Calculated properties

Formula  Method  Remark  Result
one Na atom on suspended single-layer 1H-WS2 with a vacancy cluster of one W plus its six nearest-neighbour S atoms  RPBE on r²SCAN+rVV10 geometries  the same calculation in r2SCAN+rVV10 missed its lab check; may not be converged; the empty opening is metastable  ETS − E_free atom for penetration through the sheet -2.37 eV; energy difference between the penetration transition state and an adatom on the pristine sheet, positive if the transition state is higher -1.96 eV
one Al atom on free-standing monolayer 1H-MoS2 with a 21.8° tilt boundary of pentagons and heptagons, with S-S bonds  RPBE on r²SCAN+rVV10 geometries  the same calculation in r2SCAN+rVV10 missed its lab check; the highest hop lies on one face, not in the crossing  ETS − E_free atom for penetration through the sheet -1.77 eV; energy difference between the penetration transition state and an adatom on the pristine sheet, positive if the transition state is higher -0.78 eV
Nb (single atom) / free-standing pristine 1L 1H-WSe2  rev-vdW-DF2 on r²SCAN+rVV10 geometries  the same calculation in r2SCAN+rVV10 missed its lab check  ETS − E_free atom for penetration through the sheet -1.46 eV
one Ta atom on free-standing pristine monolayer 1T-TiS2  HSE06+rVV10 on r²SCAN+rVV10 geometries  the same calculation in r2SCAN+rVV10 missed its lab check  ETS − E_free atom for penetration through the sheet -5.66 eV
one Cu atom on substrate-free monolayer 1H-MoSe2 with an isolated O_Se point defect in the top Se sublayer  r²SCAN+rVV10  this method missed its lab check; the path crosses beside the opening  ETS − E_free atom for penetration through the sheet 0.17 eV; E_f of the penetration transition state (μ_Cu = bulk Cu) 4.31 eV; energy difference between the penetration transition state and an adatom on the pristine sheet, positive if the transition state is higher 1.79 eV
one Ga atom on free-standing pristine monolayer 1T-ZrS2  HSE06+rVV10 on r²SCAN+rVV10 geometries  the same calculation in r2SCAN+rVV10 missed its lab check; may not be converged  ETS − E_free atom for penetration through the sheet 1.97 eV
one zirconium atom on an unsupported 1T-phase SnS2 monolayer with one sulfur vacancy on the upper side  RPBE on r²SCAN+rVV10 geometries  the same calculation in r2SCAN+rVV10 missed its lab check; may not be converged; the highest hop lies on one face, not in the crossing  ETS − E_free atom for penetration through the sheet -5.67 eV; energy difference between the penetration transition state and an adatom on the pristine sheet, positive if the transition state is higher 0.31 eV
single Ta atom on free-standing ML 1T-ZrS2 with a top-bottom S vacancy pair at the shortest possible separation  HSE06+rVV10 on r²SCAN+rVV10 geometries  the same calculation in r2SCAN+rVV10 missed its lab check; includes a lasting relaxation of the sheet; the empty opening is metastable  ETS − E_free atom for penetration through the sheet -4.96 eV; energy difference between the penetration transition state and an adatom on the pristine sheet, positive if the transition state is higher 0.71 eV